* BaMgO2 (P4/nmm, No. 129): r2SCAN % change in a per 1% change in cell volume 0.28, Δc/c0 in percent at a ΔV/V0 of 1% 0.44
* CaMg2CrN4 (Pmn21, No. 31): r2SCAN % change in a per 1% change in cell volume 0.08, Δb/b (%) per 1% ΔV/V 0.47, Δc/c0 in percent at a ΔV/V0 of 1% 0.45
* Zn3Al2Te6 (R3, No. 146): HSE06 optical dielectric constant 7.11, RI 2.67, birefringence δ 0.043, R (below Eg) 0.206, electronic polarizability αe 52.4 Å³ per formula unit
* ScGeMoO6 (P42nm, No. 102), at 600 K: r2SCAN+U median phonon MFP for thermal transport 14 nm, median heat-carrier speed 4.1 km s⁻¹, median lifetime of heat-carrying phonons 2.9 ps
* Sc4O4Se3 (Amm2): r2SCAN (remark: has imaginary modes) optical dielectric constant 11.5, RI 3.39, birefringence δ 2.162, R (below Eg) 0.296, electronic polarizability αe 31.2 Å³ per formula unit, highest longitudinal-optic (LO) polar mode frequency 596 cm⁻¹
* NaMgSb (P4/nmm), electrons: HSE06+SOC thermopower at 600 K for a doping level of 1e+18 cm⁻³ -592 μV K⁻¹, thermopower at 600 K for a doping level of 1e+19 cm⁻³ -394 μV K⁻¹, thermopower at 600 K for a doping level of 1e+20 cm⁻³ -206 μV K⁻¹, thermopower at 600 K for a doping level of 1e+21 cm⁻³ -70 μV K⁻¹
* TlFeS2 (C2/m, No. 12): r2SCAN mean onsite force constant of the thallium atoms 18 N/m, mean onsite force constant of the iron atoms 205 N/m, mean onsite force constant of the sulfur atoms 114 N/m
* KPt2S3 (R-3m, No. 166), positive charge carriers (holes): HSE06+SOC thermopower at 300 K for a doping level of 1e+18 cm⁻³ 681 μV K⁻¹, thermopower at 300 K for a doping level of 1e+19 cm⁻³ 483 μV K⁻¹, thermopower at 300 K for a doping level of 1e+20 cm⁻³ 287 μV K⁻¹, thermopower at 300 K for a doping level of 1e+21 cm⁻³ 100 μV K⁻¹
* FeHfSbO6 (P42nm, No. 102): r2SCAN+U vibrational free energy at 50 K 70 meV per atom, vibrational free energy at 100 K 69 meV per atom, vibrational free energy at 200 K 61 meV per atom, vibrational free energy at 298 K 46 meV per atom, vibrational free energy at 600 K -36 meV per atom, vibrational free energy at 1000 K -199 meV per atom
* Ba2Sr(BO3)2 (C2/m, No. 12): r2SCAN highest longitudinal-optic (LO) polar mode frequency 1328 cm⁻¹
* BaCa2WN4 (Pmn21, No. 31): r2SCAN (remark: without LO-TO splitting) highest phonon wavenumber at q = 0 (without LO–TO splitting) 897 cm⁻¹
* Ca4IrO6 (R-3c, No. 167), at 300 K: r2SCAN median phonon MFP for thermal transport 19 nm, median heat-carrier speed 3.1 km s⁻¹, median lifetime of heat-carrying phonons 4.4 ps